Crystal	System	Functional	Remark	Result
amorphous WO3 surface bearing 4.1 OH groups per square nanometer, a model of the native oxide on W metal	reaction [C2H5O]* + MoO2Cl2 → Cl* + [C2H5O]MoO2Cl at a full inhibitor layer of ethanol (bound by EtOH + OH* → C2H5O* + H2O; 3.4 per nm²), slab cell with a surface area of 1.46 nm²	r2SCAN+rVV10	not checked against measurements; one patch of a glass that a learned potential made	reaction energy (from the separated reactants to the separated products) 1.78 eV
otherwise H-terminated GaN(0001) under −1.5% in-plane strain	reaction NH2* + H* → NH3(g) (recombinative desorption) at two neighbouring top atoms (Ga-NH2 and Ga-H), H coverage of 3/4 monolayer, surface supercell of 1.02 nm²	r2SCAN+rVV10	not checked against measurements; the surface rearranged as it relaxed	reaction energy (to the separated products) 2.94 eV; reaction energy (to the adsorbed products, before desorption) 1.28 eV; desorption energy of the gaseous product 1.66 eV
reaction Ti(N(CH3)2)2N* → Ti(N(CH3)2)N* + N(CH3)2* on N/Ti-terminated TiN(100)	-	optB88-vdW//rev-vdW-DF2	this method puts whole depositions too far uphill	reaction energy (each species adsorbed separately) 1.56 eV
Al(CH3O)Cl(a) → Al(CH3O)(a) + Cl(a) on the Al-terminated (110) face of Al3Ta	-	rev-vdW-DF2	this method puts whole depositions too far uphill	reaction energy (each species adsorbed separately) 0.76 eV
bare Mo(110) surface	reaction MoCl5 → MoCl4* + Cl* at a full inhibitor layer of 1,2,4-triazole (bound by triazole → C2H3N3*; 2.6 per nm²), less one molecule per cell,, slab cell with a surface area of 1.54 nm²	r2SCAN+rVV10	not checked against measurements	reaction energy (from the separated reactants to the adsorbed products) -7.42 eV
H-covered 4H-SiC(0001) with bilayer steps, apart from the reacting sites	reaction Si2H6(g) → SiH3* + SiH3* (dissociative adsorption) at two neighbouring atoms of a step's edge (bare C and bare C), lateral cell area of 2.62 nm²	RPBE//r2SCAN+rVV10	not checked against measurements	reaction energy (from the separated reactants to the product) -2.21 eV
CH2-bridged OSG (SiCOH) with CH2 at 25% of the bridging sites (modeled as Si32C16O48H32)	reaction Si-C + HCl → Si-Cl + H-C of one molecule with one Si-C bond, at one 1.87 Å Si–C linkage selected for a low-energy saddle point, target Si bonded to 2 O and 2 C, leaving C to 2 H and 2 Si, with Si–C–X angles of 109°, 110° and 111°	rev-vdW-DF2 on r2SCAN+rVV10 geometries	the same calculation in r2SCAN+rVV10 missed its lab check on reaction energies; the glass is a bond-switching model	reaction energy (from the free gas and the empty glass, negative if favourable) -0.02 eV
scission of surface-bound Al(CH3)3 into surface-bound Al(CH3)2 and CH3 on the Al/Ni termination of NiAl(110)	-	RPBE//rev-vdW-DF2	this method puts whole depositions too far uphill	reaction energy (each species adsorbed separately) -0.08 eV
scission of surface-bound CH2CCC into surface-bound CH2C and C2 on the Co/Si termination of CoSi(100)	-	optB88-vdW//rev-vdW-DF2	not checked against measurements	reaction energy (each species adsorbed separately) 0.63 eV
the reaction CHCHC* → C2H2* + C* on Si-terminated hexagonal MoSi2(10-11)	-	optB88-vdW//rev-vdW-DF2	not checked against measurements	reaction energy (each species adsorbed separately) 0.22 eV
bare Ru(0001)	reaction BuSH → SBu* + H* (by S-H scission; BuSH = butanethiol), 1.01 nm² cell	optB88-vdW//r2SCAN+rVV10	not checked against measurements	reaction energy (from the separated reactants to the adsorbed products) -3.02 eV
reaction Ni(tmeda)Cl2* → Ni(CH3N(CH3)CH2CHN(CH3)CH3)Cl2* + H* on Ni-terminated δ-Ni2Si(100) (axes b < a < c)	tmeda: tetramethylethylenediamine	rev-vdW-DF2	this method puts whole depositions too far uphill	reaction energy (each species adsorbed separately) -0.89 eV
decomposition of surface-bound NHN to surface-bound NH and nitrogen adatom on Cu(111)	-	optB88-vdW//rev-vdW-DF2	not checked against measurements	reaction energy (each species adsorbed separately) -0.03 eV
otherwise clean silicon (001)-(2×1) surface	reaction H* + H* → H2(g) (recombinative desorption) at facing atoms of two dimer rows (Si-H and Si-H), lateral cell area of 2.36 nm²	rev-vdW-DF2//r2SCAN+rVV10	not checked against measurements; a bare dimer is flat rather than buckled in some state; a state with two lone dangling bonds may have a lower, spin-polarized form; its electronic state is in doubt	reaction energy (to the adsorbed products, before desorption) 1.90 eV
amorphous SiOCN with 11% H (modelled as Si40O40N18C10H14)	reaction Si-O + HF → Si-F + H-O of one molecule with one Si-O bond, at one 1.63 Å bond picked for a low transition state, with the attacked Si bonded to 4 O, and the leaving O to 2 Si at an angle of 144° to the bond	r2SCAN on r2SCAN+rVV10 geometries	the same calculation in r2SCAN+rVV10 missed its lab check on reaction energies; the glass is a bond-switching model	reaction energy (from the free gas and the empty glass, negative if favourable) -1.18 eV
decomposition of surface-bound CH3CNC to surface-bound CH2CNC and hydrogen adatom on Rh(111)	-	RPBE//rev-vdW-DF2	not checked against measurements	reaction energy (each species adsorbed separately) 0.30 eV
OH-terminated amorphous HfO2 (6.7 OH nm⁻²)	reaction O-H* + BuCCH → O-(BuCCH·H)* (BuCCH = 1-hexyne), slab cell with a surface area of 1.19 nm²	HSE06-D3(BJ)//r2SCAN+rVV10	not checked against measurements; one patch of a glass that a learned potential made	reaction energy (from the separated reactants to the adsorbed products, with the surface annealed) -2.28 eV
methylated amorphous SiO2 (a model of SiOCH), with 2.8 Si-CH3 and 1.4 OH per nm²	reaction Ru(acac)2(CO)2 → Ru(acac)2(CO)* + CO (Ru(acac)2(CO)2 = bis(acetylacetonato)dicarbonylruthenium), 1.45 nm² cell	HSE06-D3(BJ)//r2SCAN+rVV10	not checked against measurements; one patch of a glass that a learned potential made; the slab may have a lower form	reaction energy (from the separated reactants to the adsorbed products) 0.20 eV; reaction energy (from the separated reactants to the separated products) 0.45 eV; desorption energy of the gaseous product 0.25 eV
elementary step NH3* + I* → NH2* + HI* on Al/Co-terminated CoAl(110)	-	RPBE//rev-vdW-DF2	not checked against measurements	reaction energy (each species adsorbed separately) 1.90 eV
H abstraction from adsorbed SiH3OC(CH3)(CHC(CH3)(O)), giving SiH2OC(CH3)(CHC(CH3)(O))* + H*, on Si-terminated CoSi2(111)	-	r2SCAN+rVV10//rev-vdW-DF2	not checked against measurements; a lower, chelated state may have been missed	reaction energy (each species adsorbed separately) -1.53 eV
dissociation of adsorbed CH2C into adsorbed CHC and H on the Al/Rh-terminated RhAl(110) surface	-	optB88-vdW//rev-vdW-DF2	not checked against measurements	reaction energy (each species adsorbed separately) 0.02 eV
H-covered Ge(001)-2×1, with its top layer of Si	reaction H* + H* → H2(g) (recombinative desorption; both atoms leave one Si atom) with both atoms from the first of two neighbouring top atoms that aren't dimerised (SiH-H and SiH-H), 2.56 nm² cell	RPBE//r2SCAN+rVV10	not checked against measurements	reaction energy (to the separated products) 1.34 eV; reaction energy (to the adsorbed products, before desorption) 1.41 eV; desorption energy of the gaseous product -0.07 eV
formation of TiCpCl2* and AlH3Cl* from TiCpCl3* and AlH3* on the Al-terminated γ-TiAl(110) slab	-	r2SCAN+rVV10//rev-vdW-DF2	this method puts whole depositions too far uphill; the energy of spin polarization is rev-vdW-DF2's; a bond is so stretched that an adsorbate may be little more than its pieces; the slab's lower magnetic state isn't used	reaction energy (each species adsorbed separately) -1.60 eV
reaction TiI4* + SiH3* → TiI3* + SiH3I* on Si/Ti-terminated C54-TiSi2(131) (axes a < b < c)	-	RPBE//rev-vdW-DF2	this method puts whole depositions too far uphill	reaction energy (each species adsorbed separately) 0.30 eV
OH-terminated amorphous Al2O3 (7.2 OH nm⁻²)	reaction PH2(tBu) → PH(tBu)* + H* (PH2(tBu) = (tert-butyl)phosphine), slab cell with a surface area of 1.11 nm²	rev-vdW-DF2//r2SCAN+rVV10	not checked against measurements; one patch of a glass that a learned potential made; the slab has a lower form	reaction energy (from the separated reactants to the adsorbed products) 1.19 eV
bare GaN(10-10) surface	reaction Ga(CH3)3(g) → Ga(CH3)2* + CH3* (dissociative adsorption; Ga(CH3)2 goes to the N atom and CH3 to the Al atom) at two bonded surface atoms (bare Al and bare N), lateral cell area of 1.32 nm²	rev-vdW-DF2//r2SCAN+rVV10	not checked against measurements	reaction energy (from the separated reactants to the product) -2.26 eV
splitting of CH3C(CH)O* into co-products CH3CO* and CH* on the (211) face of iridium	-	optB88-vdW//rev-vdW-DF2	not checked against measurements	reaction energy (each species adsorbed separately) -0.44 eV
SiCl2CH3(a) → SiClCH3(a) + Cl(a) on the Si-terminated (110) face of Mo3Si	-	RPBE//rev-vdW-DF2	not checked against measurements	reaction energy (each species adsorbed separately) 0.08 eV
decomposition of surface-bound CH2CH to surface-bound CH2C and hydrogen adatom on W(110)	-	rev-vdW-DF2	not checked against measurements	reaction energy (each species adsorbed separately) -0.20 eV
the reaction cyclo[C(CH2CH3)(SiI3)CHCHCHCH]* → cyclo[C(CH2CH3)(SiI2)CHCHCHCH]* + I* on Si-terminated NiSi2(111)	-	rev-vdW-DF2	not checked against measurements	reaction energy (each species adsorbed separately) -1.21 eV
F-doped silicon oxide (SiOF) with 7 at.% F (amorphous Si36F8O68 model)	reaction Si-O + NH3 → Si-NH2 + H-O of one molecule with one Si-O bond, for one 1.61 Å bond between the attacked Si (bound to 1 F, 3 O) and the leaving O (bound to 2 Si, bond angle 135°), selected for a low-energy transition state	r2SCAN on r2SCAN+rVV10 geometries	the same calculation in r2SCAN+rVV10 missed its lab check on reaction energies; the glass is a bond-switching model	reaction energy (from the free gas and the empty glass, negative if favourable) 0.37 eV
BN* → B* + N* on Al/Ir-terminated IrAl(110)	-	RPBE//rev-vdW-DF2	not checked against measurements	reaction energy (each species adsorbed separately) 0.74 eV